Calculations on Ta3Rh (Pm-3n) with PBEsol yield a density of electronic states g(E) within roughly 0.4 eV on either side of the Fermi level of 0.668 states/eV per atom. With r2SCAN, we obtain for strontium substituting for barium (Sr_Ba) in tetragonal Au1 Ba2 Sb1 (P4/mmm) (6.25% Sr doping) a lattice parameter a of 5.794 Å, a lattice parameter c of 4.187 Å, an average distance from the dopant site to its 8 nearest neighbors of 3.494 Å and a relative change in volume per atom of -0.818 %. With PBEsol, we obtain for rhombohedral Co1 Rh2 Ru1 (R-3m) a net spin moment of 0.5 μB per atom. Calculations on an orthorhombic As5 B4 Ga1(1 0 0) slab (Imm2) (slab thickness = 3.5 Å) with LAK (remark: doubtful: it includes the strain energy of another functional's geometry) yield a γ_surf of 0.8 J m-2.